Calculated properties

At the DD-RSH-CAM level, the Ti interstitial in γ-InSe (R3m) (remark: this charge state isn't settled) shows a distance from the Ti atom to its nearest neighbour, Se (charge +2) of 2.75 Å and a distance from the Ti atom to its nearest neighbour, Se (charge 0) of 2.66 Å. According to r2SCAN+rVV10, Ti replacing Ge in cristobalite-like GeSe$_{2}$ (I-42d) has a distance from the Ti atom to its nearest neighbour, Se (charge 0) of 2.40 Å, a displacement of the Ti atom from the lattice site (charge 0) of 0.02 Å, a distance from the Ti atom to its nearest neighbour, Se (charge -1) of 2.42 Å, a displacement of the Ti atom from the lattice site (charge -1) of 0.01 Å, a distance from the Ti atom to its nearest neighbour, Se (charge -2) of 2.46 Å and a displacement of the Ti atom from the lattice site (charge -2) of 0.36 Å. At the r2SCAN+rVV10 level, Ti replacing Cd in wurtzite CdSe (P6$_{3}$mc) shows a distance from the Ti atom to its nearest neighbour, Se (charge 0) of 2.57 Å and a displacement of the Ti atom from the lattice site (charge 0) of 0.03 Å. According to r2SCAN+rVV10, Ti replacing Ge in alpha-GeSe has a distance from the Ti atom to its nearest neighbour, Se (charge +2) of 2.38 Å, a displacement of the Ti atom from the lattice site (charge +2) of 0.73 Å, a distance from the Ti atom to its nearest neighbour, Se (charge +1) of 2.54 Å, a displacement of the Ti atom from the lattice site (charge +1) of 0.49 Å, a distance from the Ti atom to its nearest neighbour, Se (charge 0) of 2.62 Å and a displacement of the Ti atom from the lattice site (charge 0) of 0.63 Å.